Formula, Space group, Method, Result
CoPdGe2, "Pmc21, No. 26", r2SCAN, maximum atomic magnetic moment μ_max 0.66 Bohr magnetons; magnetization 0.00 T; magnitude of the spin polarization at the Fermi level 0.00 %; energy by which FM order is favored over the best competing order -9 meV per magnetic atom
Ca8Cd7As6Se6, "Cm, No. 8", r2SCAN, formation energy from the elements -1.3 eV per atom